HSE06 predicts that Ba12LaLu22AgO48 [Pm, #6] has a calculated E_g (with SOC) of 1.63 eV.
HSE06 gives GeSi19C20 [Pm] a calculated E_g (with SOC) of 3.10 eV.
HSE06 gives HgC12F23 [P-1, #2] a calculated E_g (with SOC) of 5.12 eV.
HSE06 predicts that NaCa3MnMo3O16 [P-4, #81] has a calculated E_g (with SOC) of 2.26 eV.
r²SCANh gives PbLa7GaAl7O24 [P1, #1] a calculated E_g (with SOC) of 1.80 eV and a decomposition energy (negative if stable) of 34 meV per atom.
HSE06 gives Ca7LaW7SbO32 [P-4, #81] a calculated E_g (with SOC) of 5.22 eV.
r²SCANh gives Cu12Cd6Si5As2Te11S12 [P1, #1] a calculated E_g (with SOC) of 0.53 eV and a mass density of 5.27 g/cc.
HSE06 gives SrSn3Nb8O24 [P1, #1] a calculated E_g (with SOC) of 2.65 eV.
HSEsol gives ordered TlMg3.5Hg3.5Cd8S16 [P-42m, #111] a calculated E_g (with SOC) of 0.40 eV, a mass density of 5.08 g/cc and a decomposition energy (negative if stable) of 41 meV per atom.
HSEsol predicts that Cs24Sn7As2Te23 [P1, #1] has a calculated E_g (with SOC) of 0.68 eV, a mass density of 4.65 g/cc and a decomposition energy (negative if stable) of 28 meV per atom.
HSEsol gives Cs6Ta5SbSi6S30 [P1, #1] a calculated E_g (with SOC) of 1.58 eV, a mass density of 3.94 g/cc and a decomposition energy (negative if stable) of 23 meV per atom.
HSE06 gives NdTa3O9 [Pmc21, #26] (remark: 4f levels left out) a calculated E_g (with SOC) of 4.00 eV.
HSE06 predicts that Li2TlZn4AlS8 [P-42m, #111] has a calculated E_g (with SOC) of 2.86 eV.
HSE06 gives Ni3CrO4(SeO4)2 [P-1, #2] a calculated E_g (with SOC) of 3.41 eV.
HSE06 predicts that Mg3BeGa8Te16 [P-4, #81] has a calculated E_g (with SOC) of 1.74 eV.
HSEsol gives Mg8Cd8Zn15SiTe32 [P-4, #81] a calculated E_g (with SOC) of 1.13 eV, a mass density of 5.20 g/cc and a decomposition energy (negative if stable) of 43 meV per atom.
HSE06 predicts that TlMg7RhSn15O40 [P1] has a calculated E_g (with SOC) of 1.87 eV and a decomposition energy (negative if stable) of 65 meV per atom.
HSE06 gives Li5Y5Al4Si2P4N20 [I-4, #82] a calculated E_g (with SOC) of 4.87 eV.
HSE06 gives Ag16Cu7Rh(PO4)8 [P1, #1] a calculated E_g (with SOC) of 1.25 eV.
HSE06 predicts that TlIn15Sn16O56 [R-3m, #166] has a calculated E_g (with SOC) of 1.84 eV.
HSE06 gives Ba6SbO4(AsO4)3 [R3m, #160] a calculated E_g (with SOC) of 5.42 eV.
r²SCANh predicts that PbMg8Cd15Zn8O32 [C2/m, #12] has a calculated E_g (with SOC) of 1.52 eV, a mass density of 7.17 g/cc and a decomposition energy (negative if stable) of 101 meV per atom.
HSE06 gives CeSc2In9(BO3)12 [P3, #143] a calculated E_g (with SOC) of 2.65 eV.
r²SCANh predicts that TiGe23N32 [P-43m, #215] has a calculated E_g (with SOC) of 3.30 eV, a mass density of 6.52 g/cc and a decomposition energy (negative if stable) of 132 meV per atom.
HSE06+D3 predicts that Cd10TiGe4S20 [I-4, #82] has a calculated E_g (with SOC) of 3.20 eV, a mass density of 4.13 g/cc and a decomposition energy (negative if stable) of 41 meV per atom.
r²SCANh predicts that PdGe23N32 [R-3m, #166] has a calculated E_g (with SOC) of 3.34 eV, a mass density of 6.71 g/cc and a decomposition energy (negative if stable) of 157 meV per atom.
HSE06 predicts that NaMg6GaS8 [Fm-3m, #225] has a calculated E_g (with SOC) of 2.62 eV.
r²SCANh predicts that Pb15PtZr4Ti12O48 [Cm, #8] has a calculated E_g (with SOC) of 3.06 eV, a mass density of 7.77 g/cc and a decomposition energy (negative if stable) of 37 meV per atom.
r²SCANh gives Ag8NbP7N16 [P-4] a calculated E_g (with SOC) of 2.67 eV and a decomposition energy (negative if stable) of 134 meV per atom.
HSE06 gives RhSn12Ge2TaO32 [Fmmm, #69] a calculated E_g (with SOC) of 2.08 eV, a mass density of 7.07 g/cc and a decomposition energy (negative if stable) of 36 meV per atom.
HSE06 predicts that MgPdAl6V8O32 [R3, #146] has a calculated E_g (with SOC) of 3.16 eV.
HSE06 predicts that HgW7Si14N28 [P-6, #174] has a calculated E_g (with SOC) of 2.65 eV.